According to DFT (r2SCAN), In5As3Se3 in Pmm2, #25 (element: Se) has an average screening-induced shift of the selenium 3d5/2 level of 0.47 eV.